DFT results

Task: estimate the PET-OMAD-S (machine-learned potential) result for orthorhombic MgBe3S2Te2 (Amm2) (remark: without LO-TO splitting).
Answer: highest-frequency Γ mode without LO–TO splitting 543 cm^-1

Task: estimate the GGA-PBEsol result for rhombohedral Ta2W3Mo2 (R-3m) (remark: without LO-TO splitting).
Answer: highest-frequency Γ mode without LO–TO splitting 247 cm^-1

Task: estimate the MACE-MPA-0 (machine-learned potential) result for pyrochlore Lu2V2O7 (uniaxial strain ε = -2.4% along [110]) (remark: without LO-TO splitting).
Answer: highest-frequency Γ mode without LO–TO splitting 682 cm^-1

Q: What does r²SCAN give for orthorhombic TaPd5 (Cmmm) (+2.4% biaxial strain in (010), no Poisson relaxation) (remark: without LO-TO splitting)?
A: The highest-frequency Γ mode without LO–TO splitting is 194 cm^-1.